First-principles data

Task: estimate the r2SCAN+rVV10 result for a freestanding (-101)-oriented monoclinic HfO2 (P21/c) thin film with a thickness of 8 cation layers (3 HCl adsorbed on each surface per 35 Å² cell) (remark: not checked against measurements; some molecules are loosely bound and turn easily; sensitive to the arrangement of H; the k-mesh can miss a band edge).
Answer: IP (average of both sides) 7.96 eV, average electron affinity (EA) of the top and bottom surfaces 3.33 eV and calculated Eg (counting any surface states) 4.63 eV

Task: estimate the r2SCAN with semicore states result for a Zn atom (bonded to 3 O at 1.86 to 1.93 Å) in low-density amorphous InGaZnO4 (5.24 g/cm³) (undefected host, quenched structure no. 1) (remark: such values missed their lab check; a learned potential made the glass).
Answer: ⁶⁷Zn quadrupole coupling constant (C_Q) 52.5 MHz

Task: estimate the DFT-HSE06 result for YRh2 (space group Fd-3m) (r2SCAN structure).
Answer: ρ₀λ product (constant mean free path approximation) 15.8 ×10⁻¹⁶ Ω m²

Q: What does PBE0-D3(BJ)/SMD//B3LYP-D4 with no outer waters and a literature proton hydration energy give for the ionization of [Ni(C2H6O7P2)(H2O)4] in water to its conjugate base [Ni(C2H5O7P2)(H2O)4]⁻ and H⁺ (ligand, in any protonation state: 1-hydroxyethane-1,1-diphosphonate) (remark: the same calculation in ωB97M-V/SMD missed its lab check; the method's mean absolute error on like measurements is 4.1 log units)?
A: The acid dissociation exponent at 25 °C is 7.6.

Task: estimate the DFT-r2SCAN result for a Ga atom (bonded to 4 O; 3.78 Å from the defect) at an O vacancy holding one H (charge -1; as H on metal; the missing O was bonded to 3 Ga; nearest metals Ga at 1.9 Å, Ga at 1.9 Å, Ga at 2.3 Å, Zn at 3.2 Å and Ga at 3.3 Å) in amorphous gallium zinc oxide with an atomic Ga:Zn ratio of 2:1 (remark: such values missed their lab check; a learned potential made the glass; metals trap two of the electrons, and in HSE06 such forms are almost never as stable as charge +1).
Answer: quadrupole interaction constant C_Q of the ⁷¹Ga nucleus -14.4 MHz and quadrupolar asymmetry parameter ηQ 0.59

Task: estimate the detailed balance with unit sticking on r2SCAN+rVV10//rev-vdW-DF2 result for Mo(CH2CHCHCH2)3 on Mo(110) (remark: the same calculation in rev-vdW-DF2 missed its lab check on binding energies; some starts fell apart, so it may be short-lived).
Answer: log10 of the thermal desorption rate constant k_des in s⁻¹ at 200 °C -58.9, log10 of the thermal desorption rate constant k_des in s⁻¹ at 300 °C -45.4 and log10 of the thermal desorption rate constant k_des in s⁻¹ at 400 °C -35.9

Q: What does r2SCAN+rVV10 give for the reaction S-H* + Hf(NMe2)4 → S-Hf(NMe2)3* + HNMe2 (first ligand exchange) on zinc-blende ZnS(110), with one H2S for each top Zn, a third of them split into SH and H (lateral cell area of 1.22 nm²) (remark: not checked against measurements; the reference surface relaxed to a lower form)?
A: The ΔE_ads before reaction (negative if bound) is -0.86 eV, the reaction energy from separated reactants to separated products is -1.32 eV, the ΔE_rxn from the separated reactants to the separated products, at the most favourable site found is -1.43 eV, the energy of the adsorbed products relative to the separated reactants, before desorption is -1.98 eV and the E_des of the gaseous product is 0.66 eV.

Task: estimate the ωB97X-D3(BJ) result for an intermediate of the gas-phase oxidative addition Rh(acac)(CO) + SiH2Cl2 → Rh(SiH2Cl)(acac)Cl(CO) (singlet, with both the old and the new bonds; acac: acetylacetonate).
Answer: S − ΣS(free reactants) at 298 K, 1 bar -171.6 J/(mol K) and total Hirshfeld charge of the reactant 1 fragment 0.03 e

Task: estimate the PBE0-D3(BJ)//ωB97X-D3(BJ) result for the gas-phase dissociative electron attachment e⁻ + AlCpH2 → AlH2 + Cp⁻ (remark: not checked against measurements).
Answer: thermochemical threshold at 0 K 1.60 eV

Q: What does harmonic transition-state theory on r2SCAN+rVV10//rev-vdW-DF2 give for RuO4(ads) → RuO3(ads) + O(ads) on Ru(0001) at a H precoverage of 11.8 nm⁻² (lateral cell area: 1.02 nm²) (remark: the same calculation in rev-vdW-DF2 missed its lab check on clean surfaces' barriers; may be too fast, as any rise to the separated fragments isn't counted)?
A: The log10 of the reactive sticking coefficient at 300 °C, neglecting site blocking by the layer is 0.0.

Task: estimate the DFT-HSE06 result for SrHg2 (space group P6/mmm) (r2SCAN structure) (remark: the lattice has imaginary phonons at 295 K in one or more functionals).
Answer: ballistic-limit conductance per cross-sectional area, current crossing the (0001) plane 0.386 ×10¹⁵ S/m², ballistic-limit conductance per cross-sectional area, current crossing the (10-10) plane 0.435 ×10¹⁵ S/m², ballistic-limit conductance per cross-sectional area, current crossing the (11-20) plane 0.427 ×10¹⁵ S/m² and ballistic-limit conductance per cross-sectional area, current crossing the (10-11) plane 0.466 ×10¹⁵ S/m²

Task: estimate the DFT-r2SCAN result for InGaZnO4 (R3m) with F on 2.78% of the O sites (1.4×10²¹ cm⁻³) (crystal with Ga and Zn in separate layers, periodic array of neutral dopants, site beside 1 Ga and 3 Zn, at the undoped r2SCAN lattice, site symmetry m, no spin-orbit coupling) (remark: the same calculation in HSE06 missed its lab check; another form is close in energy, and other methods may prefer it).
Answer: c-axis optical effective mass of the undoped host at the same electron density in the rigid-band approximation 0.519 mₑ and optical effective mass normal to c of the undoped host at the same electron density in the rigid-band approximation 0.444 mₑ

Task: estimate the optB88-vdW//r2SCAN+rVV10 result for the reaction O-H* + MoCl5 → O-MoCl4* + HCl at a full inhibitor layer of aniline (bound by aniline + OH* → C6H6N* + H2O; 4.5 per nm²), less one molecule per cell, on amorphous Al2O3 with 7.2 OH per nm² (1.11 nm² cell) (remark: not checked against measurements; a surface atom is drawn up, over an unknown barrier; one patch of a glass that a learned potential made; the slab has a lower form).
Answer: final-state energy with products adsorbed, relative to reactants at infinite separation 0.53 eV and reaction energy from the separated reactants to the separated products 0.37 eV

Q: What does r2SCAN+rVV10 give for vacancy-compensated Y-doped ZrO2 (monoclinic, P21/c) with 6.25% Y on cation sites and 1.56% vacancies on O sites (Zr30Y2O63 SQS supercell, one configuration, matched to the polar phase's (111) plane at +3% biaxial strain, own lowest-energy orientation) (remark: not checked against measurements)?
A: The mean static relative permittivity at constant strain is 20.9, the static permittivity normal to the film at fixed strain, with its long axis at about 55° to the film's normal, its twofold axis at about 55° to the film's normal and the normal within its obtuse angle is 20.9, the tr(ε∞)/3 is 4.90, the ε_min^S (static, smallest principal value) is 17.7, the middle principal static relative permittivity at fixed strain is 21.9 and the highest principal static relative permittivity at constant strain is 23.2.

Task: estimate the r2SCAN+rVV10 result for CF4 on Si(110) whose top Si atoms each carry one H (molecularly adsorbed at 0.80 per nm²).
Answer: deformation energy of the surface 0.00 eV, adsorbate distortion energy 0.00 eV, E_int between the deformed adsorbate and surface -0.15 eV, E_ads,nl (nonlocal dispersion part of the adsorption energy) -0.11 eV, zero-point energy change upon adsorption (ΔZPE) 0.01 eV and highest adsorbate harmonic frequency 1240 1/cm

Task: estimate the HSE06 on r2SCAN+rVV10 geometries result for the 8-formula-unit anatase TiO2 cell containing 1 Er_Ti and 1 F_O (lowest arrangement found, stress-free, space group Cmm2) (remark: not checked against measurements; 4f levels left out).
Answer: calculated Eg 3.66 eV